Computed values

melt-quenched amorphous InGaZnO$_{4}$ (quench rate 3 K/ps), Ga atom (neighbours O at 1.79, 1.84, 1.87 and 1.89 Å; nearest metal Zn at 2.90 Å; 4.47 Å from the defect) at an O vacancy (charge +1; the missing O was bonded to 1 Ga and 2 Zn; nearest metals Ga at 1.8 Å, Zn at 2.1 Å, Zn at 2.1 Å, Zn at 3.2 Å and Zn at 3.5 Å) by r²SCAN (remark: a learned potential made the glass; this form is never the stable one in HSE06) → s-projected atomic spin population (PAW sphere) 0.004 electrons, p-orbital spin population in the atom's PAW sphere 0.004 electrons, d-orbital spin population in the atom's PAW sphere 0.001 electrons